Simulation summary

## AlN (P63mc), N vacancy at the threading edge (a-type) dislocation, Burgers vector 1/3⟨11-20⟩, line along [0001], glide plane (1-100), core structure: 4 ring, one defect per 10.0 Å of line
DFT-r2SCAN results
remark: this method missed its lab check in Si; may include the metastable core's own relaxation
binding energy to the dislocation (positive if they attract, Fermi level 0.56 eV above the valence band): 3.61 eV
binding energy to the dislocation (positive if they attract, Fermi level 3.09 eV above the valence band): 3.15 eV

## gaseous NiI, name: nickel monoiodide
PBE0-D3(BJ)//ωB97X-D3(BJ) results
remark: not checked against measurements; the double hybrid and the other functionals disagree; includes a large, rough spin-orbit shift; a ground state's spin is unsure
adiabatic ionization energy: 8.43 eV